Computed values

- Ca2B2O5 (space group P212121): DFT (r2SCAN) elongation of the equilibrium crystal habit 1.363, flatness of the Wulff construction 1.67, proportion of the equilibrium particle surface occupied by the dominant facet type 32 %, ⟨γ⟩_Wulff 0.95 J/m^2, formation energy at a particle size of 5 nm -2.967 eV atom⁻¹, equilibrium morphology sphericity 0.86
- barium strontium lead oxide (Ba₂₄Sr₇PbO₃₂) (space group R3m, no. 160): r2SCAN0 formation energy -2.72 eV atom⁻¹
- InSbSe (space group Pm, no. 6), (001) surface: r2SCAN+rVV10 electron affinity Eea calculated with a semilocal XC functional 4.23 eV, semilocal ionisation potential IP = E_vac − EV 5.26 eV
- strontium platinum aluminum arsenide (Sr₂Pt₇AlAs₃) (space group I4̄m2, no. 119): DFT-PBEsol net magnetic moment μ 0.00 Bohr magnetons per atom
- gold vanadium sulfide (AuV₂S₄) (space group Cm, no. 8): r2SCAN+rVV10 formation energy -0.84 eV atom⁻¹
- Ca₂OsAl₃ intermetallic (space group P6₃/mmc, no. 194), temperature: 1500: PET-MAD CTE anisotropy Δα (max − min over a, b and c) between 300 K and 1500 K, from MD using a universal MLIP 5.9 ppm/°C
- silver copper tin sulfide (Ag₂CuSnS₄) (space group I4̄2m, no. 121), (111) surface: r2SCAN+rVV10 γ_surf 0.61 J/m^2
- FeGe (space group C2/m), (31-1) surface: DFT (r2SCAN) γ_surf 1.38 J/m^2
- orthorhombic platinum monosilicide (space group Pnma, no. 62), (111) surface: DFT (r2SCAN) workfunction 5.15 eV [experiment: PtSi (Pnma): work function = 5.4 eV (approximate mid-value of reported values)]
- Y₈Ni₈CuBi₇ intermetallic (space group F4̄3m, no. 216): DFT (r2SCAN) net magnetic moment μ 0.00 Bohr magnetons per atom
- Sc₃Mg₂Os intermetallic (space group P3̄m1, no. 164), (011̄1) surface: DFT (r2SCAN) workfunction 3.32 eV
- chalcopyrite zinc tin diphosphide (space group I4̄2d, no. 122): a search for surface states (r2SCAN) (remark: may differ on a face or cut of like energy) calculated extension of empty surface states into the gap from the conduction band edge 0.41 eV, calculated extent of occupied surface states into the band gap 0.00 eV, calculated energy range of the band gap covered by surface states 0.41 eV
- strontium gallium nitride (Sr₂GaN) (space group Pnma, no. 62), (001) surface: DFT (r2SCAN) workfunction 2.19 eV
- MgCdTeS (space group R3m, no. 160): hybrid DFT (HSE06) calculated VBM–CBM gap 1.61 eV
- strontium ruthenium phosphide (Sr₅Ru₁₉P₁₂) (space group P6̄2m, no. 189): DFT (r2SCAN) (remark: the magnetic order is undecided) maximum magnetic moment on an individual atom 0.30 μ_B, saturation magnetic polarisation Js 0.01 T, modulus of the electron spin polarization P(EF) 3 %, energy by which FM order is favored over the best competing order 0.0 meV per magnetic atom
- doubly ordered perovskite NaYNiWO₆: DFT (r2SCAN) maximum magnetic moment on an individual atom 1.64 μ_B, saturation magnetic polarisation Js 0.00 T, energy by which FM order is favored over the best competing order -9 meV per magnetic atom
- germanium ditelluride (space group P3̄m1, no. 164), (011̄1) surface: r2SCAN+rVV10 workfunction 5.28 eV
- Sb3TeS2 (space group P-3m1): r2SCAN+D4 theoretical density 5.52 g/cm³, energy relative to competing phases 49 meV per atom, electronic density of states at the Fermi level N(EF) 0.03 per eV per atom
- L12 ScIr₃ (space group Pm3̄m, no. 221): DFT (r2SCAN) theoretical density 17.16 g/cm³, energy relative to competing phases 6 meV per atom, cohesive energy of the solid 7.01 eV atom⁻¹, electronic density of states at the Fermi level N(EF) 1.07 per eV per atom
- HeSr₃Al₂O₆ (space group I4/mmm, no. 139): DFT (r2SCAN) net magnetic moment μ 0.00 Bohr magnetons per atom
- MgPt7 (space group Fm-3m): DFT (r2SCAN) average volume per atom 15.2 Å³ per atom
- trirutile nickel(II) antimonate, (110) surface: r2SCAN+U+rVV10 semilocal ionisation potential IP = E_vac − EV 8.39 eV, electron affinity Eea calculated with a semilocal XC functional 6.42 eV
- Cu2ZnIn2S5 (space group C2221), (011) surface, slab: large: the study of adsorption in HSE06 (starting from r2SCAN+rVV10's structures) HSE06 adsorption energy of CO -0.46 eV
- magnesium mercury selenide (MgHgSe₂) (space group Pmn2₁, no. 31): hybrid DFT (HSE06) formation energy -0.86 eV atom⁻¹